First-principles data

Crystal  Space group  Method  Remark  Result
SnSiS4  P-4m2  PBE+D3(BJ)  -  mean electron mass 0.24 electron masses
HfZr2NbO8  P2/m, No. 10  RPBE  doubtful: it includes the strain energy of another functional's geometry  energy of formation -3.03 eV per atom